Crystal	Functional	Remark	Reaction enthalpy at 298 K [eV]
reaction Mo(CH2CHCH2)Cp(CO)2(g) + 7 H2(g) → Mo(s) + CH2CCH2(g) + 2 CO(g) + 5 CH4(g)	ωB97M-V with measured sublimation enthalpies	this method missed its lab check	-3.47